Calculated properties

PBEsol on r2SCAN+rVV10 geometries predicts that a slab model of the orthorhombic Pca21 HfO2 (011) surface (free-standing, 8 cation layers) (polar c axis, 1×2 supercell, 1 F⁻ adsorbed on the positive surface and as many O replaced by F on the negative surface per 74 Å² cell) (remark: not checked against measurements; includes the effect of the field from its faces' net charge; rough, as the bare film leaves this phase) has an energy of reaction of HF with the clean slab to give surface charges and H2O, per charge pair (negative if downhill) of -0.756 eV.
PBEsol on r2SCAN+rVV10 geometries predicts that a free-standing (011) film of 8 cation layers cut from polar orthorhombic (Pca21) ZrO2 (polar axis c, with 4 H2O taken up on each face and 1 × (H⁺ taken off on the positive face and H⁺ added on the negative face) per 38 Å² cell) (remark: not checked against measurements; rough, as the bare film leaves this phase) has a H2O uptake energy per cell with respect to the clean slab (negative values favor uptake) of -8.095 eV.
one-shot HSE06 on r2SCAN+rVV10 orbitals and geometries gives a substrate-free Hf0.5Zr0.5O2 film 8 cation layers thick, cut parallel to the (112) plane of the tetragonal P42/nmc crystal (cations ordered in alternating Hf and Zr planes, 1 HF added to each face of the 37 Å² surface cell, Miller indices for a 3.6 × 3.6 × 5.2 Å cell) (remark: not checked against measurements; it may have no barrier to the lower form; rough, as the bare film leaves this phase; only metastable) an adsorption energy per HF relative to the bare film (negative if favorable) of -2.397 eV.